Calculated properties

formula  system  theory  avg. NN distance r$_{NN}$ [angstrom]  shortest Ge–neighbor distance in the first coordination shell [angstrom]  maximum distance from Ge to its first-shell neighbors [angstrom]
zincblende SiGe  +3.6% biaxial strain in the (111) plane, other dimensions held  r²SCAN  2.425  2.425  2.470